## GaBeB3O7 (space group Pnna)
DFT-HSE06 results
calculated least direct gap: 6.50 eV
calculated band gap with spin-orbit coupling: 6.38 eV
density: 4.09 g/cm³
energy above competing phases: 22 meV/atom

## OsSbSe (space group P21/c), (100) surface
RPBE results
adsorption energy of H by RPBE: -0.17 eV

## SnCd2SF4 (space group R-3m)
DFT-r2SCAN results
shear modulus: 27 GPa
Young's modulus: 74 GPa

## potassium cobalt oxide (KCo5O8) (space group P21/m), spin polarisation off
r2SCAN+U results
volume: 10.5 Å³/atom